Simulation summary

When a Ru atom (in a molecule with no bond to the surface; bonded to 10 C) of intact adsorbed Ru(EtCp)2 on hydroxylated m-HfO2(-111) slab with 2.3 singly coordinated and 2.3 bridge-bonded OH groups per nm² of surface (adsorption density 0.76 nm⁻²) is calculated with r2SCAN+rVV10, the distance from Ru to its nearest bonded C neighbour is 2.16 Å, the Ru-C bond length (max) is 2.19 Å and the vertical distance above the highest heavy atom of the adsorbate-free surface is 3.2 Å.
We ran r2SCAN+rVV10 on a Ru atom (bonded to 4 C, and to 2 Ru and 2 Al of the surface) of intact adsorbed (benzene)(1,3-cyclohexadiene)ruthenium on clean RuAl(110) (adsorption density 1.00 nm⁻²) (remark: partly dissociated, with a bond stretched by over 18%; at best metastable, as a reacted form is lower) and found that its distance from Ru to its nearest bonded C neighbour is 2.15 Å, its Ru-C bond length (max) is 2.23 Å, its shortest bond length Ru-Ru (to the surface) is 2.35 Å, its longest bond length Ru-Ru (to the surface) is 3.02 Å, its shortest Ru–Al_surf bond distance is 2.55 Å and its longest adsorbate–surface Ru–Al bond is 2.58 Å.